| formula | symmetry | case | method | remark | E$_f$ [eV] |
|---|---|---|---|---|---|
| InZnBa | C2/m | neutral Ba vacancy defect, 24-atom host supercell, chemical potentials taken from the elemental phases | GGA-PBEsol | - | 2.00 |
| YLiPo$_2$ | R$\bar{3}$m | neutral Y vacancy defect, 28-atom host supercell, chemical potentials taken from the elemental phases | r²SCAN | - | 5.64 |
| HfTa3V8 | P3m1 | neutral V-on-Ta antisite (next to 1 Hf, 3 Ta and 12 V), 36-atom cell, from the pure elements | HSE | doubtful: it includes the strain energy of another functional's geometry | 0.93 |
| ordered Ge$_{0.5}$Si$_{3.5}$C | R3m | neutral interstitial C, 30-atom host supercell, chemical potentials taken from the elemental phases | rev-vdW-DF2 | doubtful: it includes the strain energy of another functional's geometry | 2.26 |
| In$_2$Te | P$\bar{3}$m1 | neutral interstitial In, 54-atom simulation cell, In-rich chemical potentials | r2SCAN+SOC | doubtful: it includes the strain energy of another functional's geometry | 1.09 |
| CdLiRbS$_2$ | I$\bar{4}$m2 | neutral Li vacancy defect, 25-atom host supercell, chemical potentials taken from the elemental phases | WC | doubtful: it includes the strain energy of another functional's geometry | 3.13 |
| MnTaB$_4$ | P6/mmm | neutral B-on-Mn antisite, 48-atom host supercell, chemical potentials taken from the elemental phases | TM | doubtful: it includes the strain energy of another functional's geometry | 4.37 |
| ordered Zr$_{0.5}$Ti$_{1.5}$C | P$\bar{3}$m1 | neutral Ti vacancy defect, 36-atom host supercell, chemical potentials taken from the elemental phases | GGA-PBEsol | - | 4.58 |
| NbZr$_2$HfTe$_8$ | P$\bar{1}$ | neutral Te-on-Zr antisite, 24-atom host supercell, chemical potentials taken from the elemental phases | r²SCAN | doubtful: it includes the strain energy of another functional's geometry | 4.26 |
| WTiK$_2$N$_4$ | I$\bar{4}$ | neutral Ti vacancy defect, 40-atom host supercell, chemical potentials taken from the elemental phases | r²SCAN | - | 12.22 |
| NaC$_2$O$_2$ | P2$_1$/c | neutral O vacancy defect (3-fold site), 40-atom host supercell, chemical potentials taken from the elemental phases | LDA | doubtful: it includes the strain energy of another functional's geometry | 4.91 |
| Mg3La4Zn | P4/mmm | neutral Zn-on-La antisite (14-fold site), 32-atom cell, from the pure elements | HSE | doubtful: it includes the strain energy of another functional's geometry | 0.94 |
| Cu$_4$RhNb | F$\bar{4}$3m | neutral Nb-on-Rh antisite, 24-atom host supercell, chemical potentials taken from the elemental phases | GGA-PBEsol | - | 1.36 |
| Cu$_4$AgGd | F$\bar{4}$3m | neutral Cu vacancy defect, 24-atom host supercell, chemical potentials taken from the elemental phases | GGA-PBEsol | - | 1.13 |
| PdRh$_2$MgB | P4/mmm | neutral Pd-on-Rh antisite, 30-atom host supercell, chemical potentials taken from the elemental phases | PET-OMat-S (machine-learned potential) | - | -0.40 |
| La$_4$CaTe$_5$ | I4/m | neutral interstitial Te, 30-atom host supercell, chemical potentials taken from the elemental phases | PET-OMat-S (machine-learned potential) | - | 1.69 |
| PtZrHfTe$_6$ | P3m1 | neutral Te vacancy defect (site 4 of 6), 36-atom host supercell, chemical potentials taken from the elemental phases | HSE06+D3(BJ) | doubtful: it includes the strain energy of another functional's geometry | 2.46 |
| Ti5Ta5Si6 | Amm2 | neutral Ti-on-Ta antisite (next to 5 Si, 4 Ta and 6 Ti), 32-atom cell, from the pure elements | r²SCAN | - | -0.29 |
| La$_8$Ge$_5$Sb | I$\bar{4}$ | neutral La vacancy defect (9-fold site), 28-atom host supercell, chemical potentials taken from the elemental phases | HSE | doubtful: it includes the strain energy of another functional's geometry | 2.84 |
| Sn3GeO8 | Pmmm | neutral O vacancy (site 1 of 4), 24-atom cell, from the pure elements | r²SCAN | - | 4.62 |
| CuY$_2$Ca | P4/mmm | neutral interstitial Y, 32-atom host supercell, chemical potentials taken from the elemental phases | r²SCAN | - | 1.93 |
| Al$_2$Zn$_{13}$ | R$\bar{3}$m | neutral interstitial Al, 30-atom simulation cell, Al-rich chemical potentials | r²SCAN | - | 0.55 |
| Al$_3$RhIr$_2$ | P4/mmm | neutral Rh vacancy defect, 24-atom host supercell, chemical potentials taken from the elemental phases | OFR2 | - | 2.03 |
| AlSc$_6$N$_7$ | R$\bar{3}$ | neutral interstitial N, 28-atom host supercell, chemical potentials taken from the elemental phases | r2SCAN+D3(BJ)-ATM | - | 3.12 |
| Al$_{12}$NiRu | Amm2 | neutral interstitial Ni, 28-atom host supercell, chemical potentials taken from the elemental phases | PET-OMat-S (machine-learned potential) | - | -0.61 |
| Ge$_3$Sb$_2$Se$_2$Te$_4$ | Cm | neutral Ge vacancy defect (site 1 of 3), 33-atom host supercell, chemical potentials taken from the elemental phases | rVV10 | - | 0.76 |
| Ti3In | Pm-3n | neutral Ti-on-In antisite, 32-atom cell, In-rich | GGA-PBEsol | - | 1.12 |
| MoZrTi$_2$C$_4$ | R3m | neutral Mo-on-Zr antisite, 32-atom host supercell, chemical potentials taken from the elemental phases | HSE | doubtful: it includes the strain energy of another functional's geometry | 2.21 |
| MgNi3 | P-4m2 | neutral Ni vacancy (12-fold site), 24-atom cell, Mg-rich | GGA-PBEsol | - | 1.19 |
| Ga$_2$BN$_3$ | Imm2 | neutral Ga-on-N antisite (next to 1 B), 30-atom host supercell, chemical potentials taken from the elemental phases | GGA-PBEsol | - | 6.98 |
| Pd$_2$Nb$_5$ | I4/mmm | neutral C in an interstitial position, 35-atom simulation cell, Nb-rich chemical potentials | r²SCAN | - | -0.68 |
| La2ScAg | P4mm | neutral Ag-on-Sc antisite, 32-atom cell, from the pure elements | r²SCAN | - | 0.22 |